Computed values

Crystal	Symmetry	Functional	Vzz(La) [×10²¹ V/m²]	(Vxx − Vyy)/Vzz at the La site	La quadrupolar coupling constant CQ (absolute value) [MHz]	Highest-frequency La NQR line [MHz]	Vzz(Mg) [×10²¹ V/m²]	(Vxx − Vyy)/Vzz at the Mg site
intermetallic LaMgRhIn3	Pmma	r2SCAN meta-GGA	-5.80	0.95	28.9	5.59	-2.94	0.02